Crystal & Symmetry & Method & Result \\
\hline
BaCaPb & P4/nmm & HISS & calculated smallest direct gap 0.782 eV; hole mass (harmonic mean over directions) 0.438 m_e; shear modulus (Hill average) 17.24 GPa; Young's modulus (Hill average) 42.55 GPa; elastic constant C11 54.86 GPa; elastic constant C12 5.20 GPa \\
LiIBr2 & P63/mmc & WC & calculated smallest direct gap 0.378 eV \\